When Hf_{Si}-F_{O} in quartz (SiO2) (P3221) (net spin 0 μB at charge +1 and 1 μB at charge 0, in a metastable form at charge +1) is calculated with HSE06 (remark: it has rearranged away from the named sites; one charge is never the lowest (negative U); the carrier changes its orbital on the way; one vibration describes it poorly; from an extrapolated curve; such barriers missed their lab check, and real ones can be far lower), the ΔEb for e⁻ capture (Marcus), initial charge state +1 is 0.13 eV and the Marcus barrier for valence-band hole capture by the 0 charge state is 0.25 eV.